HfZrAg in P4/nmm, tetragonal, point defect Au_Ag, substituted fraction x = 1/8 by r2SCAN+SOC (remark: doubtful: it includes the strain energy of another functional's geometry) => ΔE_sub -0.78 eV
Pb4SSe3 in P-1, Te substituting for S, 1 in 4 by optB88-vdW => ΔE_sub 0.66 eV
CaY2HfAs4 in P2/m, monoclinic, point defect Sc_Hf, substituted fraction x = 1/4 by PET-OMat-S (machine-learned potential) => ΔE_sub -0.32 eV
MgNiP2O7 in C2, As substituting for O (site 1 of 4), 1 in 21 by HSE06 (remark: doubtful: it includes the strain energy of another functional's geometry) => ΔE_sub 7.36 eV
MnAl6 in Cmcm, orthorhombic, point defect Li_Mn, substituted fraction x = 1/4 by PBEsol => ΔE_sub 1.91 eV
YVO4 in I41/amd, H substituting for O, 1 in 24 by r2SCAN (remark: doubtful: it includes the strain energy of another functional's geometry) => ΔE_sub 4.84 eV
RuPt9Pd2 in P4/mmm, Al substituting for Pt (site 1 of 4), 1 in 18 by PET-MAD-S 1.6 (machine-learned potential) => ΔE_sub -2.65 eV
La2Ni2Ga in P4/mbm, Au substituting for Ni, 1 in 12 by N12 (remark: doubtful: it includes the strain energy of another functional's geometry) => ΔE_sub -0.21 eV